- Hf4ZrSSe9 [P3m1], neutral Se vacancy (site 3 of 9), 45-atom cell, from the pure elements: PET-OMat-S+D3(BJ) (machine-learned potential) formation energy 3.4 eV
- orthorhombic In₂Al₅AsSb₆ [#44], neutral As-on-In antisite (next to 2 As and 2 Sb), 28-atom supercell, referenced to the pure elements: MACE-MPA-0 (machine-learned potential) formation energy 1.1 eV
- monoclinic cadmium mercury telluride (Cd₄HgTe₅) [#8], neutral Te vacancy (site 4 of 5), 30-atom supercell, referenced to the pure elements: hybrid DFT (HSE06) (remark: doubtful: it includes the strain energy of another functional's geometry) formation energy 2.1 eV
- tetragonal strontium ruthenium gallium nitride (Sr₂RuGaN) [#123], neutral N vacancy, 30-atom supercell, referenced to the pure elements: r2SCAN+SOC formation energy 3.7 eV
- Y2ZnAl [Amm2], neutral Zn vacancy, 24-atom cell, from the pure elements: PET-MAD-S 1.6 (machine-learned potential) formation energy 1.6 eV
- HgTl2SnI4 [C2/m], neutral Sn-on-I antisite (4-fold site), 24-atom cell, from the pure elements: DFT-PBEsol (remark: doubtful) formation energy 2.7 eV
- hexagonal calcium zinc germanide (CaZnGe) [#187], neutral Ca vacancy (site 1 of 2), 36-atom supercell, referenced to the pure elements: DFT (r2SCAN) formation energy 3.1 eV
- Pb7S5SeTe [Imm2], neutral Te-on-Pb antisite (site 7 of 7), 28-atom cell, from the pure elements: DFT (LDA) (remark: doubtful: it includes the strain energy of another functional's geometry) formation energy 1.9 eV
- tetragonal CaLa₉Y₂ intermetallic [#123], neutral La vacancy (site 4 of 4), 24-atom supercell, referenced to the pure elements: r2SCAN+SOC (remark: doubtful: it includes the strain energy of another functional's geometry) formation energy 1.4 eV
- Al6N3P2As [Pm], neutral Al vacancy (site 6 of 6), 24-atom cell, from the pure elements: DFT-PBEsol formation energy 2.5 eV
- tetragonal La₂Ir₃PdAl₄ intermetallic [#115], neutral Al-on-Pd antisite, 40-atom supercell, referenced to the pure elements: hybrid DFT (HSE06) (remark: doubtful: it includes the strain energy of another functional's geometry) formation energy 1.5 eV
- Mg3Y3CuZnGa [P3], neutral Y vacancy, 27-atom cell, from the pure elements: PET-OMAD-S (machine-learned potential) formation energy 2.6 eV
- orthorhombic strontium hafnium nitride (SrHf₂N₃) [#71], neutral N vacancy (4-fold site), 30-atom supercell, referenced to the pure elements: rev-vdW-DF2 (remark: doubtful: it includes the strain energy of another functional's geometry) formation energy 4.5 eV
- tetragonal barium rhodium phosphide (BaRh₂P₂) [#139], neutral Ba vacancy, 25-atom supercell, referenced to the pure elements: hybrid DFT (HSE06) (remark: doubtful: it includes the strain energy of another functional's geometry) formation energy 2.3 eV
- rhombohedral magnesium beryllium cadmium sulfide (Mg₂BeCdS₄) [#160], neutral Be vacancy (site 1 of 2), 64-atom supercell, referenced to the pure elements: hybrid DFT (HSE06) formation energy 4.1 eV
- orthorhombic Co₃Pt₁₃ intermetallic [#38], neutral Pt vacancy (site 2 of 7), 32-atom cell, Co-rich growth conditions: SevenNet-0 (machine-learned potential) formation energy 1.0 eV
- trigonal scandium zirconium tin nitride (Sc₃ZrSn₂N₂) [#156], neutral Sn vacancy (next to 3 Sc, 6 Sn and 3 Zr), 32-atom supercell, referenced to the pure elements: PET-OMat-S (machine-learned potential) formation energy 2.0 eV
- monoclinic lithium lutetium bromide (Li₃LuBr₆) [#5], neutral Br vacancy (site 2 of 3), 30-atom supercell, referenced to the pure elements: hybrid DFT (HSE06) (remark: doubtful: it includes the strain energy of another functional's geometry) formation energy 4.2 eV
- trigonal yttrium palladium arsenide (YPdAs) [#157], neutral Y vacancy, 27-atom supercell, referenced to the pure elements: DFT-PBEsol formation energy 3.9 eV
- orthorhombic Mg₅Ag₂Zn intermetallic [#55], neutral Ag vacancy, 32-atom supercell, referenced to the pure elements: DFT (r2SCAN) formation energy 0.8 eV
- Ir2Cu3Al5 [C2/m], neutral Al vacancy (next to 5 Al, 4 Cu and 2 Ir), 30-atom cell, from the pure elements: r2SCAN+D3(BJ) formation energy 2.8 eV
- SrMgNiGa [R3m], neutral Ga-on-Ni antisite, 32-atom cell, from the pure elements: WC (remark: doubtful: it includes the strain energy of another functional's geometry) formation energy -0.6 eV
- orthorhombic Cu₂CdGeS₂Te₂ [#42], neutral Cd-on-Cu antisite, 32-atom supercell, referenced to the pure elements: r2SCAN+SOC (remark: doubtful: it includes the strain energy of another functional's geometry) formation energy 0.3 eV
- monoclinic Ca₂AgZn₅ intermetallic [#11], neutral Ag self-interstitial, 32-atom supercell, referenced to the pure elements: TM (remark: doubtful: it includes the strain energy of another functional's geometry) formation energy 0.2 eV
- Sc8Si3Te4Se [R-3m], neutral Si interstitial, 32-atom cell, from the pure elements: DFT (r2SCAN) formation energy 2.7 eV
- trigonal MgZn₃S₂Te₂ [#156], neutral Mg vacancy (next to 1 S and 3 Te), 48-atom supercell, referenced to the pure elements: DFT (r2SCAN) formation energy 3.0 eV
- tetragonal TiAgCuAl₉ intermetallic [#99], neutral Al vacancy (next to 2 Ag, 8 Al and 2 Cu), 24-atom supercell, referenced to the pure elements: hybrid DFT (HSE06) (remark: doubtful: it includes the strain energy of another functional's geometry) formation energy 0.3 eV
- orthorhombic WMoSiGe₃ [#38], neutral Si-on-W antisite, 36-atom supercell, referenced to the pure elements: r2SCAN+SOC (remark: doubtful: it includes the strain energy of another functional's geometry) formation energy 4.4 eV
- tetragonal HfSiS [#129], neutral Si self-interstitial, 24-atom supercell, referenced to the pure elements: DFT (LDA) (remark: doubtful: it includes the strain energy of another functional's geometry) formation energy 4.7 eV
- tetragonal Sc₂AsSe [#123], neutral Se vacancy, 32-atom supercell, referenced to the pure elements: hybrid DFT (HSE06) (remark: doubtful: it includes the strain energy of another functional's geometry) formation energy 4.2 eV
- Sr5Ga5Bi [P-6m2], neutral Sr vacancy (5-fold site), 33-atom cell, from the pure elements: PET-MAD-S 1.6 (machine-learned potential) formation energy 1.6 eV
- tetragonal Hf₄FePt intermetallic [#124], neutral interstitial O atom, 24-atom supercell, referenced to the pure elements: hybrid DFT (HSE06) (remark: doubtful: it includes the strain energy of another functional's geometry) formation energy -4.4 eV